| Compound | Symmetry | Method | Remark | Result |
|---|---|---|---|---|
| Sr3BeN2O | P4/mmm, tetragonal | BLYP | - | hole eff. mass (directional harmonic avg.) 0.757 m₀ |
| ordered PbSe0.8Te0.2 | C2/m, monoclinic | DFT (PBEsol) | doubtful: the gap is so narrow that the bands may be inverted | hole eff. mass (directional harmonic avg.) 0.100 m₀ |
| ordered CdGe0.5Si0.5As2 | I-4, tetragonal | r2SCAN meta-GGA | - | hole eff. mass (directional harmonic avg.) 0.106 m₀ |
| ZrSnPtS6 | P3m1, trigonal | rVV10 | - | hole eff. mass (directional harmonic avg.) 1.343 m₀; polycrystalline shear modulus in the Voigt-Reuss-Hill approximation 25.65 GPa; Young's modulus (Voigt–Reuss–Hill average) 64.14 GPa; C11 142.7 GPa; C12 37.23 GPa |
| SrAl2O4 | Ama2 | MS1 | doubtful | hole eff. mass (directional harmonic avg.) 1.966 m₀ |
| AuGaSe2 | I-42m, tetragonal | r2SCAN+D3(BJ) | - | hole eff. mass (directional harmonic avg.) 0.529 m₀ |
| Ba3O2Se | P-3m1, trigonal | TASK | - | hole eff. mass (directional harmonic avg.) 0.932 m₀ |
| Rb3YBr6 | R-3, rhombohedral | LAK | doubtful | hole eff. mass (directional harmonic avg.) 5.069 m₀ |
| GaAl2P2As | I-4m2, tetragonal | DFT (PBEsol) | - | hole eff. mass (directional harmonic avg.) 0.255 m₀; polycrystalline shear modulus in the Voigt-Reuss-Hill approximation 45.55 GPa; Young's modulus (Voigt–Reuss–Hill average) 115.1 GPa; C11 151.2 GPa; C12 32.09 GPa |
| Cs2SrSn2Se4 | C2/m, monoclinic | TASK | doubtful | hole eff. mass (directional harmonic avg.) 0.793 m₀ |
| BaSrPCl | R3m, rhombohedral | r2SCAN meta-GGA | doubtful | hole eff. mass (directional harmonic avg.) 1.046 m₀ |
| NbGaF6 | P312 | DFT (PBEsol) | - | hole eff. mass (directional harmonic avg.) 1.384 m₀; polycrystalline shear modulus in the Voigt-Reuss-Hill approximation 2.61 GPa; Young's modulus (Voigt–Reuss–Hill average) 7.17 GPa; C11 9.86 GPa; C12 7.13 GPa |